First-principles data

Task: estimate the LAK result for Cd$_2$AsCl [P3m1].
Answer: volume 31.1 Å³/atom